DFT results

r2SCAN+rVV10 with HSE06 band edges gives S on Cd's site in wurtzite CdS [P63mc] a transition level ε(2+/+) measured from the VBM of 0.12 eV, a transition level ε(2+/+) measured down from the CBM of 2.11 eV, a transition level ε(+/0) measured from the VBM of 0.68 eV, a transition level ε(+/0) measured down from the CBM of 1.55 eV, a transition level ε(0/−) measured from the VBM of 1.82 eV and a transition level ε(0/−) measured down from the CBM of 0.41 eV. DD-RSH-CAM predicts that Bi on Ca's site in Ca2Bi2Se5 [P-3m1] (remark: further charges may be stable) has a transition level ε(+/0) measured from the VBM of 1.53 eV and a transition level ε(+/0) measured down from the CBM of 0.00 eV.